Calculated properties

compound, space group, case, theory, remark, result, observed
Ni2PtAl3, P3m1, "+1% biaxial strain in the (10-10) plane, other dimensions held", LDA, -, density of states within about 0.2 eV of the Fermi level 0.514 states/eV per atom, -
AlIn5Co6, Cmmm, -, PBEsol, -, density of states within about 0.4 eV of the Fermi level 0.735 states/eV per atom; spin polarisation near the Fermi level 2.92 %; shear modulus (Hill average) 52.08 GPa; Young's modulus (Hill average) 140.5 GPa; largest spin moment on one atom 0.395 μB; Poisson's ratio (Hill average) 0.349, -
BiIn5Te9, Cm, -, LDA, doubtful: it includes the strain energy of another functional's geometry, formation energy -0.24 eV/atom, -
TlFeRuTa, F-43m, -, optB88-vdW, -, bulk modulus 206 GPa, -
TiMnF6, R-3, -, r2SCAN, -, lattice constant a 5.201 Å; lattice constant c 13.88 Å; density 3.322 g/cm³; mean distance to the nearest neighbour 1.907 Å, "TiMnF6 (VF3 type, R-3c): density = 3.09 g/cm³ (powder, X-ray density)"
C34H54Se2, P-1, -, r2SCAN+D3(BJ), doubtful: the cell isn't fully relaxed, formation energy -0.16 eV/atom, -
Mn2PtPdNi2, P4/mmm, at 6 GPa, MACE-MPA-0 (machine-learned potential), -, volume 13.1 Å³/atom, -
Ti2FeGa, F-43m, on the lattice of Mn2FeGa, PBEsol+SOC, -, net magnetic moment 0.00 μB/atom, -